CaC2-II, (010) surface, 4.1 Å thick film; DFT (PBEsol); CBM depth below vacuum: 2.57 eV
hcp Hf (space group P63/mmc), (10-10) surface, 16.6 Å film; r2SCAN meta-GGA (remark: doubtful: it includes the strain energy of another functional's geometry); E_surf: 2.08 J/m²
InOBr (space group Pmmn), two-dimensional crystal, 1L; PBE+D3(BJ); energy of cleavage: 0.22 J/m²
Sc4Ir7Si6 (space group Im-3m), neutral Ir vacancy (6-fold site), 34-atom cell, from the pure elements; r2SCAN meta-GGA; formation energy E_f: 5.76 eV
4H-SiC; HSE06 hybrid DFT; calculated smallest direct gap: 4.443 eV [experimental value: SiC (cubic, F-43m): smallest direct gap 6.0 eV (300 K)]
CaBe2As2 (space group P-3m1); optB86b-vdW (remark: doubtful: it includes the strain energy of another functional's geometry); E_form: -0.65 eV/atom
low cristobalite (SiO2), (001) surface, 8.8 Å thick film; DFT (PBE); mean NN distance: 1.607 angstrom; z_max − z_min of the slab's atomic positions: 8.114 angstrom; shortest interatomic distance d_min: 1.533 angstrom
Ga3Te2Se, bismuth on the selenium site (site 1 of 2) in a sheet, 16.7% Bi substitution; DFT (PBEsol); calculated maximum gap around the Fermi energy: 1.116 eV; calculated ε(lowest unoccupied) − ε(highest occupied): 0.000 eV
B4 MgO, (10-10) surface, 14.3 Å thick film; r2SCAN+D3(BJ) (remark: doubtful: it includes the strain energy of another functional's geometry); E_surf: 1.69 J/m² [experimental value: MgO (Fm-3m): mean surface energy 1 J/m² (298 K)]
Ca6CoNiTi2O12 (space group R32); rigid-ion Morse (force field); aggregate shear-wave velocity VS: 3.801 km/s; θD from the mean sound velocity: 548.7 K
K2NaSb (space group P63mc); DFT-LDA; atomic volume: 36.0 A^3/atom
TaMo2 (space group Cmcm), (001) surface, 9.0 Å thick film; WC; WF: 4.29 eV
ZnSnO3 (space group C2/m), (001) surface, 6.0 Å thick film; DFT (PBE); E_surf: 0.62 J/m²
Co3NiSi8 (space group Pmmm), neutral cobalt vacancy (site 1 of 2), periodic cell with 24 atoms; r2SCAN meta-GGA; DOS near EF (about ±0.4 eV): 0.233 states/eV per atom
Sc3InN4 (space group Pm-3m); PET-OMAD-S (machine-learned potential); shear modulus (VRH average): 136.8 GPa; aggregate Young's modulus Y (VRH): 333.6 GPa; mixing energy relative to ScN and InN in the Fm-3m structure: 66.62 meV atom⁻¹; νH: 0.219; longitudinal sound speed in the polycrystalline material: 8.314 km/s; aggregate shear-wave velocity VS: 4.987 km/s
BaSrTiNbO6 (space group F-43m); DFT (PBEsol); E_form: -3.10 eV/atom